DFT results

Calculations on interstitial C in MgSnN2 (space group Pna21) with DFT-r2SCAN yield a binding energy of an extra carbon atom to the host lattice of -3.66 eV, a partial atomic volume of a single added C atom of 14.1 Å³ and a net cell magnetic moment change ΔM for one added C atom of 0.00 μ_B.
With DFT-r2SCAN, we obtain for YPt<sub>2</sub>Au<sub>3</sub> (space group Imm2) a mass per unit volume of 15.95 g/cc, an energy above the convex hull of competing phases of 7 meV/atom, a cohesive energy (E<sub>coh</sub>) of 4.94 eV/atom and a D(E<sub>F</sub>) of 0.26 per eV per atom.
With DFT-r2SCAN, we obtain for ReP<sub>4</sub> (space group P-1) a cell volume per atom of 16 A^3/atom.
Calculations on NiSi16N31 (space group R3) with DFT-r2SCAN yield a mass per unit volume of 4.34 g/cc, an energy above the convex hull of competing phases of 516 meV/atom and a cohesive energy (E<sub>coh</sub>) of 5.23 eV/atom.